Calculated properties

| Formula | Space group | System | Method | Result |
|---|---|---|---|---|
| Ta2WGe2 | P4/mbm, tetragonal | +3% biaxial strain in the (001) plane, other dimensions held | r2SCAN | average nearest-neighbour interatomic distance 2.654 Å; min. W–1NN distance 2.663 Å; longest center-to-vertex distance in the W coordination polyhedron 2.663 Å |
| Hf5Au | C2/m | on the lattice of Nb5Au | r2SCAN | average nearest-neighbour interatomic distance 2.831 Å; ⟨d_NN⟩ (Hf site, 14-fold coordination) 3.049 Å |
| HfMoN2 | P4/mmm | on the lattice of TiMoN2 | PBEsol | average nearest-neighbour interatomic distance 2.122 Å; ⟨d_NN⟩ (Hf site, 6-fold coordination) 2.125 Å |
| PtPd5As | P4/mmm, tetragonal | +1.5% biaxial strain in the (001) plane, other dimensions held | r2SCAN | average nearest-neighbour interatomic distance 2.600 Å; min. As–1NN distance 2.503 Å; longest center-to-vertex distance in the As coordination polyhedron 2.503 Å |
| ScIn3C3 | P63/mmc | on the lattice of ScGa3C3 | r2SCAN | average nearest-neighbour interatomic distance 2.104 Å; mean radius of the first coordination shell around the indium site 2.097 Å |
| RuPt | Pmma, orthorhombic | on the lattice of FePt | PBEsol | average nearest-neighbour interatomic distance 2.624 Å; ⟨d_NN⟩ (Ru site, 12-fold coordination) 2.657 Å |
| Fe2Pt2PdNi2 | C2/m, monoclinic | +1% uniaxial strain along [001], other dimensions held | PBEsol | average nearest-neighbour interatomic distance 2.560 Å; min. Pd–1NN distance 2.604 Å; longest center-to-vertex distance in the Pd coordination polyhedron 2.686 Å |
| CrPSiO | Pmc21, orthorhombic | spins up-up-down-down | PBEsol | average nearest-neighbour interatomic distance 1.977 Å |
| Al4N2PAs | Cm, monoclinic | on the lattice of Ga4N2PAs | r2SCAN | average nearest-neighbour interatomic distance 2.060 Å; mean radius of the first coordination shell around the aluminum site 2.104 Å |
| Zr2VCr2N5 | R3m | on the lattice of Ti2VCr2N5 | PBEsol | average nearest-neighbour interatomic distance 2.029 Å; ⟨d_NN⟩ (Zr site, 6-fold coordination) 2.165 Å |
| Ca2ZrSnO6 | Pmm2, orthorhombic | on the lattice of Pb2ZrSnO6 | PBEsol | average nearest-neighbour interatomic distance 2.086 Å; mean radius of the first coordination shell around the calcium site 2.486 Å |
| SrAu2 | P6/mmm | on the lattice of BaAu2 | r2SCAN | average nearest-neighbour interatomic distance 3.026 Å; ⟨d_NN⟩ (Sr site, 12-fold coordination) 3.496 Å |
| ilmenite-type LN | - | +2.25% uniaxial strain along [1-100], other dimensions held | HSE06 | average nearest-neighbour interatomic distance 1.934 Å; min. Nb–1NN distance 1.875 Å; longest center-to-vertex distance in the Nb coordination polyhedron 2.134 Å |
| ordered Si0.5Sn0.5 | P-3m1, trigonal | +2% uniaxial strain along [11-20], other dimensions held | HSE06 | average nearest-neighbour interatomic distance 2.543 Å; min. Si–1NN distance 2.348 Å; longest center-to-vertex distance in the Si coordination polyhedron 2.625 Å |
| PbSiGe2 | Amm2, orthorhombic | on the lattice of SnSiGe2 | r2SCAN | average nearest-neighbour interatomic distance 2.453 Å; ⟨d_NN⟩ (Pb site, 4-fold coordination) 2.649 Å |
| Y2GeBr2 | P-3m1, trigonal | on the lattice of La2GeBr2 | rev-vdW-DF2 | average nearest-neighbour interatomic distance 2.990 Å; ⟨d_NN⟩ (Y site, 6-fold coordination) 2.997 Å |
| CH4 (methane) | I-43m, cubic | at 0.5 GPa | HSE06+D3 | average nearest-neighbour interatomic distance 1.088 Å; min. C–1NN distance 1.088 Å; longest center-to-vertex distance in the C coordination polyhedron 1.088 Å |
| Cu2Al3 | P-3m1, trigonal | +1.6% biaxial strain in the (10-10) plane, other dimensions held | r2SCAN | average nearest-neighbour interatomic distance 2.489 Å; min. Cu–1NN distance 2.483 Å; longest center-to-vertex distance in the Cu coordination polyhedron 2.905 Å |
| NbCo2 | P63/mmc, hexagonal | +1.6% biaxial strain in the (0001) plane, other dimensions held | PBEsol | average nearest-neighbour interatomic distance 2.496 Å; min. Co–1NN distance 2.362 Å; longest center-to-vertex distance in the Co coordination polyhedron 2.425 Å |
| Fe4Ir | I4/m, tetragonal | +2.4% biaxial strain in the (100) plane, other dimensions held | PBEsol | average nearest-neighbour interatomic distance 2.484 Å; min. Ir–1NN distance 2.553 Å; longest center-to-vertex distance in the Ir coordination polyhedron 2.903 Å |
| Co3Ni | R-3m, rhombohedral | +3% biaxial strain in the (0001) plane, other dimensions held | PBEsol | average nearest-neighbour interatomic distance 2.471 Å; min. Co–1NN distance 2.465 Å; longest center-to-vertex distance in the Co coordination polyhedron 2.521 Å |
| MnPtNi2 | P4/mmm, tetragonal | on the lattice of MnPtPd2 | PBEsol | average nearest-neighbour interatomic distance 2.721 Å; ⟨d_NN⟩ (Ni site, 12-fold coordination) 2.725 Å |
| Ba2Zn2Ge | C2/c, monoclinic | on the lattice of Ba2Zn2Sn | r2SCAN | average nearest-neighbour interatomic distance 2.965 Å |
| TlNiInF6 | P312, trigonal | on the lattice of TlNiGaF6 | r2SCAN | average nearest-neighbour interatomic distance 2.066 Å; ⟨d_NN⟩ (In site, 6-fold coordination) 2.072 Å |